Simulation summary

Q: What does HSE06 with independent particles, at long wavelengths give for CsF₃Kr (space group #65) (wavelength: 193)?
A: The long-wavelength refractive index (HSE06-IPA) is 1.62 and the zero-frequency IPA birefringence from the HSE06 band structure is 0.468.

Q: What does HSE06 with independent particles, at long wavelengths give for O₇SrTi₃ (space group #11) (wavelength: 193)?
A: The long-wavelength refractive index (HSE06-IPA) is 2.07 and the zero-frequency IPA birefringence from the HSE06 band structure is 0.053.

Task: estimate the HSE06 with independent particles, at long wavelengths result for AgO₂Sc (space group #13) (wavelength: 193).
Answer: long-wavelength refractive index (HSE06-IPA) 2.14 and zero-frequency IPA birefringence from the HSE06 band structure 0.092

Q: What does HSE06 with independent particles, at long wavelengths give for F₆LiMoTl₂ (space group #225) (wavelength: 193)?
A: The long-wavelength refractive index (HSE06-IPA) is 1.79 and the zero-frequency IPA birefringence from the HSE06 band structure is 0.000.

Q: What does HSE06 with independent particles, at long wavelengths give for BiS₂Tl (space group #166) (wavelength: 248)?
A: The long-wavelength refractive index (HSE06-IPA) is 3.37 and the zero-frequency IPA birefringence from the HSE06 band structure is 0.057.

Task: estimate the HSE06 with independent particles, at long wavelengths result for HgMgS₂ (space group #166) (wavelength: 193).
Answer: long-wavelength refractive index (HSE06-IPA) 2.26 and zero-frequency IPA birefringence from the HSE06 band structure 0.657

Q: What does HSE06 with independent particles, at long wavelengths give for PbS₂Sn (space group #160) (wavelength: 248)?
A: The long-wavelength refractive index (HSE06-IPA) is 3.88 and the zero-frequency IPA birefringence from the HSE06 band structure is 0.034.

Task: estimate the HSE06 with independent particles, at long wavelengths result for La₂PbS₄ (space group #122) (wavelength: 193).
Answer: long-wavelength refractive index (HSE06-IPA) 2.76 and zero-frequency IPA birefringence from the HSE06 band structure 0.041

Task: estimate the HSE06 with independent particles, at long wavelengths result for Ge₂O₆Ti (space group #136) (wavelength: 589).
Answer: long-wavelength refractive index (HSE06-IPA) 2.06 and zero-frequency IPA birefringence from the HSE06 band structure 0.128

Q: What does HSE06 with independent particles, at long wavelengths give for GeSnTe₂ (space group #8) (wavelength: 2000)?
A: The long-wavelength refractive index (HSE06-IPA) is 5.56 and the zero-frequency IPA birefringence from the HSE06 band structure is 0.359.

Task: estimate the HSE06 with independent particles, at long wavelengths result for Br₂MnPbS (space group #63) (wavelength: 193).
Answer: long-wavelength refractive index (HSE06-IPA) 2.33 and zero-frequency IPA birefringence from the HSE06 band structure 0.049

Task: estimate the HSE06 with independent particles, at long wavelengths result for NbO₅Ta (space group #9) (wavelength: 193).
Answer: long-wavelength refractive index (HSE06-IPA) 2.18 and zero-frequency IPA birefringence from the HSE06 band structure 0.137

Q: What does HSE06 with independent particles, at long wavelengths give for BrCuPb₄Se₄ (space group #156) (wavelength: 248)?
A: The long-wavelength refractive index (HSE06-IPA) is 3.48 and the zero-frequency IPA birefringence from the HSE06 band structure is 0.072.

Task: estimate the HSE06 with independent particles, at long wavelengths result for SrSmFeO4 (space group Aem2) (wavelength: 193).
Answer: long-wavelength refractive index (HSE06-IPA) 2.03 and zero-frequency IPA birefringence from the HSE06 band structure 0.032

Q: What does HSE06 with independent particles, at long wavelengths give for Al4GeSiTe2 (space group I-42m) (wavelength: 248)?
A: The long-wavelength refractive index (HSE06-IPA) is 3.03 and the zero-frequency IPA birefringence from the HSE06 band structure is 0.034.

Task: estimate the HSE06 with independent particles, at long wavelengths result for GaIrPtS₂Sn (space group #4) (wavelength: 248).
Answer: long-wavelength refractive index (HSE06-IPA) 3.70 and zero-frequency IPA birefringence from the HSE06 band structure 0.174